First-principles data

DFT (r2SCAN) gives YRhPd2Ga4 [R-3m] an average QTAIM atomic volume of Y of 16.8 Å^3, an average QTAIM atomic volume of Rh of 16.7 Å^3, an average QTAIM atomic volume of Pd of 19.6 Å^3 and an average QTAIM atomic volume of Ga of 15.5 Å^3.
DFT (r2SCAN) gives monoclinic Li3InB2O6 [No. 14] an average QTAIM atomic volume of Li of 3.1 Å^3, an average QTAIM atomic volume of In of 12.5 Å^3, an average QTAIM atomic volume of B of 1.5 Å^3 and an average QTAIM atomic volume of O of 15.3 Å^3.
DFT (r2SCAN) predicts that Ca2Cu4AlSi3 [P-4m2] has an average QTAIM atomic volume of Ca of 13.0 Å^3, an average QTAIM atomic volume of Cu of 17.2 Å^3, an average QTAIM atomic volume of Al of 9.6 Å^3 and an average QTAIM atomic volume of Si of 19.4 Å^3.
DFT (r2SCAN) predicts that orthorhombic Ti2HfGe [No. 63] has an average QTAIM atomic volume of Hf of 16.5 Å^3, an average QTAIM atomic volume of Ti of 14.8 Å^3 and an average QTAIM atomic volume of Ge of 24.7 Å^3.
r2SCAN+rVV10 gives Rb2LiPS4 [P-1] an average QTAIM atomic volume of Rb of 27.9 Å^3, an average QTAIM atomic volume of Li of 3.6 Å^3, an average QTAIM atomic volume of P of 10.4 Å^3 and an average QTAIM atomic volume of S of 33.7 Å^3.
DFT (r2SCAN) gives trigonal Pa2BiCs3O9 [No. 164] an average QTAIM atomic volume of Cs of 27.3 Å^3, an average QTAIM atomic volume of Bi of 13.4 Å^3, an average QTAIM atomic volume of Pa of 15.7 Å^3 and an average QTAIM atomic volume of O of 14.0 Å^3.
r2SCAN+rVV10 predicts that KLiAgCl3 [P21/m] has an average QTAIM atomic volume of K of 20.5 Å^3, an average QTAIM atomic volume of Li of 3.5 Å^3, an average QTAIM atomic volume of Ag of 19.1 Å^3 and an average QTAIM atomic volume of Cl of 31.0 Å^3.
DFT (r2SCAN) gives orthorhombic AlPt6Ni [No. 69] an average QTAIM atomic volume of Ni of 10.4 Å^3, an average QTAIM atomic volume of Pt of 16.9 Å^3 and an average QTAIM atomic volume of Al of 5.0 Å^3.
r2SCAN+U gives trigonal FeLaPoO6 [No. 163] an average QTAIM atomic volume of La of 19.5 Å^3, an average QTAIM atomic volume of Fe of 7.6 Å^3, an average QTAIM atomic volume of Po of 11.7 Å^3 and an average QTAIM atomic volume of O of 15.0 Å^3.
r2SCAN+rVV10 predicts that monoclinic Ag2IrBa8 [No. 12] has an average QTAIM atomic volume of Ba of 51.7 Å^3, an average QTAIM atomic volume of Ir of 43.4 Å^3 and an average QTAIM atomic volume of Ag of 45.6 Å^3.
DFT (r2SCAN) gives trigonal VO2F [No. 144] an average QTAIM atomic volume of V of 6.4 Å^3, an average QTAIM atomic volume of O of 14.3 Å^3 and an average QTAIM atomic volume of F of 13.3 Å^3.
DFT (r2SCAN) predicts that monoclinic Ag5AsSe6 [No. 12] has an average QTAIM atomic volume of Ag of 18.3 Å^3, an average QTAIM atomic volume of As of 16.9 Å^3 and an average QTAIM atomic volume of Se of 23.8 Å^3.
DFT (r2SCAN) gives rhombohedral Al3PtPd3Si [No. 146] an average QTAIM atomic volume of Pd of 19.6 Å^3, an average QTAIM atomic volume of Pt of 25.0 Å^3, an average QTAIM atomic volume of Al of 5.9 Å^3 and an average QTAIM atomic volume of Si of 12.6 Å^3.
DFT (r2SCAN) gives Ra3IrO6 [C2/m] an average QTAIM atomic volume of Ra of 27.1 Å^3, an average QTAIM atomic volume of Ir of 10.6 Å^3 and an average QTAIM atomic volume of O of 14.6 Å^3.
DFT (r2SCAN) predicts that monoclinic Pb2GeSe4O12 [No. 14] has an average QTAIM atomic volume of Pb of 22.2 Å^3, an average QTAIM atomic volume of Ge of 6.1 Å^3, an average QTAIM atomic volume of Se of 14.8 Å^3 and an average QTAIM atomic volume of O of 14.0 Å^3.
r2SCAN+rVV10 predicts that ScAgBi2 [P4/nmm] has an average QTAIM atomic volume of Sc of 13.5 Å^3, an average QTAIM atomic volume of Ag of 21.3 Å^3 and an average QTAIM atomic volume of Bi of 31.1 Å^3.
DFT (r2SCAN) gives LaRuSn2 [P21/m] an average QTAIM atomic volume of La of 24.6 Å^3, an average QTAIM atomic volume of Ru of 22.3 Å^3 and an average QTAIM atomic volume of Sn of 26.9 Å^3.
r2SCAN+rVV10 gives monoclinic ZrNa2Te2Se [No. 12] an average QTAIM atomic volume of Na of 9.8 Å^3, an average QTAIM atomic volume of Zr of 14.7 Å^3, an average QTAIM atomic volume of Te of 45.8 Å^3 and an average QTAIM atomic volume of Se of 38.6 Å^3.
DFT (r2SCAN) predicts that cubic Co4ZrSc [No. 216] has an average QTAIM atomic volume of Sc of 10.4 Å^3, an average QTAIM atomic volume of Zr of 14.1 Å^3 and an average QTAIM atomic volume of Co of 14.5 Å^3.
DFT (r2SCAN) predicts that tetragonal ZnAg6Mg [No. 123] has an average QTAIM atomic volume of Mg of 6.1 Å^3, an average QTAIM atomic volume of Ag of 19.3 Å^3 and an average QTAIM atomic volume of Zn of 14.0 Å^3.
r2SCAN+rVV10 predicts that monoclinic C4H2N5O6Rb [No. 7] has an average QTAIM atomic volume of Rb of 25.0 Å^3, an average QTAIM atomic volume of C of 6.9 Å^3, an average QTAIM atomic volume of O of 16.0 Å^3, an average QTAIM atomic volume of N of 10.8 Å^3 and an average QTAIM atomic volume of H of 3.6 Å^3.
DFT (r2SCAN) gives orthorhombic AcAsO [No. 63] an average QTAIM atomic volume of Ac of 23.1 Å^3, an average QTAIM atomic volume of As of 29.1 Å^3 and an average QTAIM atomic volume of O of 14.4 Å^3.
DFT (r2SCAN) predicts that Nb3MoGa2C2 [P3m1] has an average QTAIM atomic volume of Nb of 13.6 Å^3, an average QTAIM atomic volume of Mo of 14.0 Å^3, an average QTAIM atomic volume of Ga of 18.5 Å^3 and an average QTAIM atomic volume of C of 10.6 Å^3.
r2SCAN+rVV10 predicts that rhombohedral CeNaSeS [No. 160] has an average QTAIM atomic volume of Na of 9.7 Å^3, an average QTAIM atomic volume of Ce of 20.7 Å^3, an average QTAIM atomic volume of Se of 38.4 Å^3 and an average QTAIM atomic volume of S of 34.8 Å^3.